First-principles data

Formula; Space group; Method; net magnetization [μ_B/atom]
IrBaSiO6; P312, No. 149; r2SCAN+rVV10; 0.3
Fe2DyO6; P-31m, No. 162; HSE06; 0.0